First-principles data

We ran r²SCAN + T-matrix and Boltzmann transport on Cl(N) in wurtzite aluminium nitride in P6_3mc (defects of charge +2, no scattering by free electrons or holes, mean over crystal directions) (remark: this method missed its lab check on dopants that give free carriers; the defect's scattering is probably a little low) and found that its defect concentration for a 10% reduction in lattice thermal conductivity at 300 K is 5.7e+18 cm⁻³ and its defect concentration for a 50% reduction in lattice thermal conductivity at 300 K is 9.7e+19 cm⁻³.
When gaseous Rh(CO)3(NO) (name: tricarbonyl(nitrosyl)rhodium) is calculated with ωB97M-V//ωB97X-D3(BJ) (remark: not checked against measurements; far from the other functionals), the adiabatic ionization potential is 7.26 eV.
When the (Si(C)–V(C)) defect complex in 4H-carborundum (4H polytype, charge +2, C1 symmetry, atom: the defect's Si, with 4 Si as neighbours) is calculated with r2SCAN, the maximum eigenvalue of the atom's 3×3 on-site Hessian block (all other atoms frozen) is 28.0 eV/Å², the on-site force constant along the intermediate principal axis (all other atoms fixed) is 25.7 eV/Å² and the lowest eigenvalue of the single-atom Hessian (all other atoms frozen) is 22.1 eV/Å².
We ran r²SCAN+rVV10 on atomic N adsorbed on bare Ni(111) (coverage 1.20 per nm²) (remark: this method missed its lab check) and found that its binding energy to the surface (negative if bound) is -5.01 eV and its E(adsorbate/surface) − E(surface) − ½E(N2) is -0.21 eV.